First-principles data

Crystal; Space group; Case; Functional; Result
BaGeP₂; I4̄2d, tetragonal; -; HSE06; calculated bandgap 1.2 eV
Na5I3Br2; Immm; -; HSE06; calculated bandgap 4.5 eV
rubidium telluride Rb₂Te₂; Immm, orthorhombic; -; G0W0 with spin-orbit coupling; calculated bandgap 2.4 eV
thallium yttrium sulfide TlYS₂; R3̄m, rhombohedral; -; r2SCAN+rVV10, averaged at 300 K; average hole effective mass 0.36 m₀
zirconium antimonide ZrSb; Fm3̄m, cubic; -; PBE; "density ρ 7.06 g cm⁻³; formation energy ΔEcp relative to the most competing phases 167 meV atom⁻¹; cohesive energy per atom 5.00 eV atom⁻¹; density of states at the Fermi level 0.70 per eV per atom"
LiAuBi intermetallic; F4̄3m, cubic; -; anisotropic Eliashberg theory in PBEsol; Tc obtained by solving the anisotropic Eliashberg equations 0.2 K
CoLiSeS; P3m1, trigonal; temperature: 300, bands: hse06, carriers: holes, doping: 19; strained cells' levels (r2SCAN, without spin-orbit coupling); hole deformation potential Ξh 1.4 eV
potassium copper sulfide KCu₂S₂; I4/mmm, tetragonal; -; r2SCAN+rVV10; E_form -0.7 eV atom⁻¹